When an O atom (bonded to 4 In; 3.00 Å from the defect) at an O vacancy (charge 0; the missing O was bonded to 4 In; nearest metals In at 1.7 Å, In at 2.3 Å, In at 2.6 Å, In at 2.7 Å and Ga at 2.9 Å) in amorphous In-Ga oxide (In:Ga = 3:1) is calculated with HSE06 on r²SCAN geometries (remark: such values missed their lab check; a learned potential made the glass; it may ionize in a larger cell), the quadrupole coupling C_Q of ¹⁷O is 3.11 MHz.

When the third transition state in the aqueous cleavage of the Si-Si bond of Si(SiH3)2F-SiH3 (a cluster model of silicon) by water (helped by NH3) (3 further explicit waters, etchant at 1 mol/L, associative path; at this point: H transfer) is calculated with B3LYP-D4/C-PCM, the Si-Si distance (bond to the leaving group) is 3.976 Å and the magnitude of the imaginary frequency is 887 cm-1.

We ran rev-vdW-DF2//r²SCAN+rVV10 on SiMe3(NMe2) adsorbed on GaN(10-10), with one OH on each top Ga and one H on each top N (coverage 1.01 per nm², intact) (remark: not checked against measurements) and found that its adsorption energy (negative if bound) is -0.70 eV.

When an ordered monolayer of the thiol C6H6S (R-SH → RS* + ½ H2, R = phenyl) on bare Mo(110) (4.09 molecules per nm², 2 per cell) is calculated with BEEF-vdW on rev-vdW-DF2 geometries (remark: not checked against measurements; a ring has leant over, and binds through its carbons), the reaction energy per molecule (from the uncoated surface and the gas, negative if favourable) is -2.14 eV.

We ran r²SCAN+rVV10 on one triplet O2 molecule in a-TiSi2O6 (at one cell's lowest site, centred 2.61 Å from the nearest atom of the undisturbed glass, closest contact O to Ti 2.57 Å, at rest) (remark: a learned potential made the glass; the search can miss sites where the gas takes an electron or reacts) and found that its Bader charge of the molecule is -0.03 e, its share of the free molecule's spin that stays on it is 0.98, its bond length in the molecule is 1.224 Å, its largest displacement of an atom of the glass is 0.13 Å and its strain energy of the glass is 0.05 eV.

When a Mg substitutional on Sn (MgSn) in rutile O2Sn (net spin 1 μB at charge -1 and 0 μB at charge -2) is calculated with HISS (remark: such values missed their lab check), the vertical emission energy if radiative (electron capture at charge -1) is 0.71 eV, the vertical photoionization energy (electron release from charge -2) is 3.53 eV, the vertical emission energy if radiative (hole capture at charge -2) is 0.52 eV and the vertical photoionization energy (hole release from charge -1) is 3.34 eV.

We ran optB88-vdW//rev-vdW-DF2 on the *BH2N(C(CH3)(NCH(CH3)2))(CH(CH3)2) → *BHN(C(CH3)(NCH(CH3)2))(CH(CH3)2) + *H step on cobalt (0001) (remark: the same calculation in rev-vdW-DF2 missed its lab check; a lower, chelated state may have been missed) and found that its activation barrier from the adsorbed reactant is 0.50 eV.

We ran DD-RSH-CAM on Bi on Te's site in ZnTe (space group F-43m) (remark: spin-orbit coupling matters here, and is left out; this method missed its lab check) and found that its transition level above valence band (+1/0) is 0.31 eV, its transition level below conduction band (+1/0) is 2.49 eV, its transition level above valence band (0/-1) is 0.76 eV and its transition level below conduction band (0/-1) is 2.05 eV.

We ran ωB97X-D3(BJ) on the transition state of the gas-phase silylation Ru(C2H5)Cp(CO)2 + SiH2Cl2 → Ru(SiHCl2)Cp(CO)2 + C2H6 (singlet path) and found that its H-C distance (forming bond) is 2.19 Å and its H-C Mayer bond order (forming bond) is 0.04.

We ran hybrid DFT (HSE06) on interstitial H in amorphous Al-Sn-Zn oxide (Al:Sn:Zn = 1:2:4) (remark: a learned potential made the glass; not checked against measurements; the RPA puts such levels lower in energy; some of its traps are shallow in r2SCAN, and may ionise in a larger cell) and found that its standard deviation over sites of the transition level (+1/-1) is 0.23 eV and its standard deviation over sites of the transition level (+1/-1, after any downhill hop at each charge) is 0.28 eV.

We ran PBEsol (partly with r²SCAN force constants) + T-matrix and Boltzmann transport on a Co substitutional on Ga (CoGa) in zincblende GaSb (charge -1, 3 unpaired electrons, no free-carrier scattering) (remark: the same calculation in r2SCAN missed its lab check on dopants that give free carriers; the defect's scattering is probably a little low; leaves out scattering by the defect's spin or reorientation; the host's gap nearly or wholly closes in this functional) and found that its threshold defect concentration (lowering the lattice thermal conductivity at 300 K by 10%) is 3.8e+19 cm⁻³ and its threshold defect concentration (lowering the lattice thermal conductivity at 300 K by 50%) is 6.5e+20 cm⁻³.

We ran rev-vdW-DF2 on Al(CH3)2(a) → Al(CH3)(a) + CH3(a) on the rhodium (100) surface (remark: this method missed its lab check; the saddle is mainly another motion than the bond's breaking) and found that its activation barrier from the adsorbed reactant is 0.06 eV.